Li2Cr3S6 (C2/m, no. 12) by DFT (PBE) → average volume per atom 16.5 Å3/atom
PbHfSe3 (P21/m) by r2SCAN+rVV10 → net magnetic moment μ 0.00 μB per atom
LiGdCl4 (I4_1/a, no. 88) by DFT (r2SCAN) → calculated Eg^dir 3.58 eV
Pt4CuAl3 (Cmmm, no. 65) by DFT (PBE) → G 75 GPa, tensile modulus 198 GPa
LiTiSi2O6 (C2/c) by r2SCAN+U → maximum magnetic moment on an individual atom 0.70 μB, saturation magnetization 0.00 T, E(lowest non-FM order) − E(FM) -270.1 meV per magnetic atom
Ba2Ge (Pnma) by hybrid DFT (HSE06) → calculated Eg^dir 0.32 eV
MnRhSi (Pnma, no. 62) by DFT (r2SCAN) → average volume per atom 13.9 Å3/atom
Gd(OH)S (P6_3mc, no. 186) by r2SCAN+rVV10 → average volume per atom 15.3 Å3/atom
NiMn2Cl6 (P-1, no. 2) by r2SCAN+U+rVV10 → calculated Eg^dir 2.33 eV
ordered K0.5Na0.5AuS2 (P4/mnc, no. 128) by hybrid DFT (HSE06) → calculated Eg^dir 2.20 eV
Ca2Mn3Sb2O12 (R3, no. 146) by DFT (r2SCAN) (remark: the magnetic order is undecided) → maximum magnetic moment on an individual atom 4.08 μB, saturation magnetization 0.05 T, E(lowest non-FM order) − E(FM) -18 meV per magnetic atom
Zn2BeO3 (Cmc2_1, no. 36) by DFT (PBE) → formation energy -1.83 eV/atom
Na3Mn2O5 (P-1, no. 2) by r2SCAN+U → average volume per atom 10.3 Å3/atom
PbTiBr6 (R-3, no. 148) by r2SCAN+rVV10 → net magnetic moment μ 0.00 μB per atom
As2Se2S (R-3m) by r2SCAN+rVV10 → density ρ 5.10 g/cm^3, decomposition energy (negative if stable) 44 meV atom⁻¹, cohesive energy per atom 3.03 eV/atom
CsTlSn (P-43m, no. 215) by DFT (r2SCAN) → density ρ 5.27 g/cm^3, cohesive energy per atom 2.00 eV/atom, density of states at the Fermi level 0.499 per eV per atom